We ran r2SCAN meta-GGA on Si-doped t-HfO2 (P42/nmc, 6.25% Si on cation sites) (fully relaxed, single Hf30Si2O64 SQS) (remark: not checked against measurements; the tetragonal cell is distorted, and is tetragonal only on average; the cell is held, and may deform if free) and found that its mean electronic dielectric constant is 4.62.

We ran HSE06 hybrid DFT on tetragonal ZrO2:Sc,V (P42/nmc, 9.38% Sc and 9.38% V relative to all cations) (fully relaxed, single Zr26Sc3V3O64 SQS) (remark: not checked against measurements; the tetragonal cell is distorted, and is tetragonal only on average; the cell is held, and may deform if free) and found that its mean electronic dielectric constant is 4.77.